DFT results

formula	case	functional	minimum Ru(ads)-Ru(surf) bond distance [Å]	d_min(N–Ru), adsorbate N to surface Ru [Å]	d_min(C–Ru), adsorbate C to surface Ru [Å]	d_min(O–Ru), adsorbate O to surface Ru [Å]	longest Ru-N bond length in the adsorbate [Å]	longest C-N bond length in the adsorbate [Å]
Ru(Me-amd)2(CO)2 adsorbed on Ru(0001) precovered with 5.0 CH3 per nm²	1.59 nm² cell, Me-amd: N,N'-dimethylacetamidinate	rev-vdW-DF2	2.75	2.24	2.07	2.15	2.25	1.48